When Hf$_{0.5}$Zr$_{0.5}$O$_2$ (polar orthorhombic Pca2₁) doped with Gd on 6.25% of the cation sublattice and charge-balanced by vacancies on 1.56% of O sites ((111) thin film, in-plane biaxial strain +3%, one Hf$_{15}$Zr$_{15}$Gd$_2$O$_{63}$ quasirandom supercell, homogeneous ferroelectric switching along the Pbcm path in which O²⁻ penetrates the cation planes) is calculated with HSE06 on r2SCAN+rVV10 geometries (remark: 4f levels left out), the theoretical electronic band gap (at the transition state) is 4.98 eV.
When w-AlN:La with La at 8.33% of cation sites, located in every other (0001) cation plane (variable-cell relaxation to zero stress, Al$_{44}$La$_4$N$_{48}$ supercell) is calculated with PBEsol (remark: the same calculation in HSE06 missed its lab check), the theoretical electronic band gap (counting any defect levels) is 2.62 eV.
We ran LDA on Pca2₁ ZrO$_2$ with La on 6.25% and Ta on 6.25% of the cation sites ((001) film, in-plane biaxial strain -2%, a single quasi-random Zr$_{28}$La$_2$Ta$_2$O$_{64}$ configuration) (remark: not checked against measurements) and found that its theoretical electronic band gap (counting any defect levels) is 3.57 eV.
We ran HSE06 on r2SCAN+rVV10 geometries on ZrO$_2$ (polar orthorhombic Pca2₁) doped with Sr on 3.12% of the cation sublattice and charge-balanced by vacancies on 1.56% of O sites ((001) thin film, in-plane biaxial strain +3%, one Zr$_{31}$SrO$_{63}$ quasirandom supercell, homogeneous ferroelectric switching along the Pbcm path in which O²⁻ penetrates the cation planes) and found that its theoretical electronic band gap (at the transition state) is 4.33 eV.
When wurtzite AlN with Mg on 25% of the cation sites and Sn on 25% of the cation sites (stress-free, one quasi-random Al24Mg12Sn12N48 cell) is calculated with PBEsol (remark: the same calculation in HSE06 missed its lab check), the theoretical electronic band gap (counting any defect levels) is 0.88 eV.
When P21/c Hf$_{0.5}$Zr$_{0.5}$O$_2$ co-doped with 6.25% Y and 6.25% Ga on the cation sublattice, charge-compensated by vacancies on 3.12% of O sites (relaxed lattice parameters and positions (zero stress), one Hf$_{14}$Zr$_{14}$Y$_2$Ga$_2$O$_{62}$ SQS, no configurational averaging) is calculated with HSE06 (remark: not checked against measurements), the theoretical electronic band gap (counting any defect levels) is 5.53 eV.
When rutile-type TiO$_2$ with 1 Al on the Ti sublattice and 1 F on the O sublattice per 8-formula-unit cell ((110) film with in-plane lattice fixed to RuO$_2$, most favorable arrangement found, space group Cm, No. 8) is calculated with HSE06 on r2SCAN+rVV10 geometries (remark: not checked against measurements), the theoretical electronic band gap is 3.69 eV.
We ran HSE06 on r2SCAN+rVV10 geometries on tin-doped monoclinic ZrO$_2$, S.G. P21/c, 6.25% cation-site doping, 3.12% of O sites vacant and uncompensated (relaxed lattice parameters and positions (zero stress), one Zr$_{30}$Sn$_2$O$_{62}$ SQS, no configurational averaging) (remark: not checked against measurements) and found that its theoretical electronic band gap (counting any defect levels) is 3.45 eV.
When tetragonal P42/nmc Hf$_{0.5}$Zr$_{0.5}$O$_2$ with Al substituting 6.25% of the cation sites and charge-compensating vacancies on 1.56% of the O sites (ε$_{xx}$ = ε$_{yy}$ = 0% referred to the polar phase's (111) plane, this phase's own lowest-energy orientation, one SQS realization, Hf$_{15}$Zr$_{15}$Al$_2$O$_{63}$) is calculated with HSE06 on r2SCAN+rVV10 geometries (remark: not checked against measurements; the tetragonal cell is distorted, and is tetragonal only on average), the theoretical electronic band gap (counting any defect levels) is 5.69 eV.
When La,F-codoped polar orthorhombic HfO$_2$ (Pca2₁) with La on 3.12% of cation sites and F on 1.56% of anion sites (zero stress, single Hf$_{31}$LaO$_{63}$F SQS cell, homogeneous polarization switching with polar and spacer layers interchanged) is calculated with HSE06 on r2SCAN+rVV10 geometries, the theoretical electronic band gap (at the transition state) is 6.62 eV.
When the (10-10) 180° domain wall in wurtzite GaN (zigzag polarity inversion boundary (IDB*)) is calculated with r2SCAN+rVV10 (remark: not checked against measurements; small changes of the gap are unreliable), the theoretical electronic band gap (of a single domain, on the supercell's k-mesh) is 2.37 eV, the theoretical electronic band gap (with the walls, on the supercell's k-mesh) is 2.38 eV, the ΔE$_{VBM}$ relative to a single domain is 0.02 eV and the conduction band offset relative to a single domain is 0.03 eV.
We ran HSE06 on r2SCAN+rVV10 geometries on wurtzite GaN with Zn on 25% of the cation sites and Si on 25% of the cation sites (stress-free, one quasi-random Ga24Zn12Si12N48 cell) (remark: this method missed its lab check) and found that its theoretical electronic band gap (counting any defect levels) is 2.73 eV.
We ran LDA on ZrO$_2$ (polar orthorhombic Pca2₁) doped with Gd on 6.25% of the cation sublattice and charge-balanced by vacancies on 1.56% of O sites ((111) film, in-plane biaxial strain +2%, a single quasi-random Zr$_{30}$Gd$_2$O$_{63}$ configuration) (remark: not checked against measurements; 4f levels left out) and found that its theoretical electronic band gap (counting any defect levels) is 3.58 eV.
We ran HSE06 on r2SCAN+rVV10 geometries on antipolar HfO$_2$, orthorhombic, SG 61 (Pbca) (coherent with the (111) plane of the polar phase at +1% biaxial strain, in its own most stable orientation) (remark: not checked against measurements) and found that its theoretical electronic band gap is 5.97 eV.
We ran HSE06 on r2SCAN+rVV10 geometries on rutile TiO2 ((111) film clamped to the lattice of WO2, space group C2/c) (remark: not checked against measurements) and found that its theoretical electronic band gap is 3.65 eV.
We ran r2SCAN+rVV10 on wurtzite-phase Al$_{0.67}$Sc$_{0.33}$N in which arsenic occupies 4.17% of the anion positions (relaxed lattice parameters and positions (zero stress), one Al$_{32}$Sc$_{16}$N$_{46}$As$_2$ SQS, no configurational averaging) (remark: the same calculation in HSE06 missed its lab check) and found that its theoretical electronic band gap (counting any defect levels) is 2.51 eV.